Compound & Symmetry & Case & Method & Formation energy [eV per atom] & expt. \\
\hline
SnSb2Te4 & No. 166 & - & HSE06 & -0.2 & formation enthalpy = -143.6 kJ/mol (298 K, EMF measurements) \\
hexagonal Li3P & P63/mmc & - & r²SCAN & -0.8 & - \\
La3ThO4F5 & No. 215 & - & r²SCAN & -4.2 & - \\
Zr2PN & No. 194 & - & GGA-PBEsol & -1.6 & - \\
hexagonal GaTe & P63/mmc & - & HSE06+D3 & -0.4 & GaTe (C2/m): formation enthalpy = -78 kJ/mol (298 K, calorimetry) \\
LiP2 & No. 12 & - & r²SCAN & -0.4 & - \\
LaPrCl6 & No. 174 & - & r²SCAN+rVV10 & -2.8 & - \\
Lu3As2Te & No. 194 & - & r²SCAN+rVV10 & -1.7 & - \\
LuSF & R-3m & - & r²SCAN & -3.2 & - \\
KYSb4O12 & No. 162 & - & r²SCAN & -2.0 & - \\
HP-bismuth oxide & - & - & r²SCAN+rVV10 & -1.3 & Bi2O3 (P21/c): formation enthalpy = -573.9 kJ/mol \\
Li4BeN2 & No. 166 & - & r²SCAN+rVV10 & -0.7 & - \\
Li2TiSnS4 & No. 8 & - & r²SCAN & -1.2 & - \\
sodium hexafluorogallate & No. 12 & - & r²SCAN+U & -3.0 & - \\
CsSrBiO3 & No. 143 & - & r²SCAN & -2.0 & - \\
IrO2 & P-3m1 & no spin & r²SCAN & -0.6 & IrO2 (P42/mnm): formation enthalpy = -249.4 kJ/mol, or -0.8615 eV/atom \\
Na2SnAs2 & No. 33 & - & r²SCAN+rVV10 & -0.4 & - \\
Y4IrI5 & No. 12 & - & r²SCAN+rVV10 & -1.4 & - \\
SbS3F5 & No. 5 & - & r²SCAN & -1.6 & - \\
LiScMg2Sn2 & No. 115 & - & r²SCAN & -0.4 & - \\
CsLuGaF7 & No. 99 & - & r²SCAN & -3.5 & - \\
AlNbO3 & No. 187 & - & r²SCAN & -2.9 & - \\
RuIrSi2 & No. 4 & - & r²SCAN & -0.6 & - \\
Na2UTiO6 & No. 14 & - & r²SCAN & -3.0 & - \\
Th2InH4 & No. 140 & - & r²SCAN & -0.6 & - \\
CuGaSi2As4 & No. 82 & - & r²SCAN & -0.2 & - \\
K4S3Cl2 & No. 31 & - & r²SCAN+rVV10 & -1.5 & - \\
tellurium dioxide & No. 14 & - & GGA-PBE & -1.0 & TeO2 (P41212): formation enthalpy = -77.1 kcal/mol, or -1.11 eV/atom (298 K) \\
ordered Sr0.5Ca0.5ZrO3 & No. 26 & - & r²SCAN & -3.6 & - \\
Na5BiMo4O16 & No. 88 & - & r²SCAN & -2.1 & - \\
Zr2Be3Si & No. 187 & - & r²SCAN & -0.5 & - \\
Ca2C6P & No. 164 & - & r²SCAN+rVV10 & -0.5 & - \\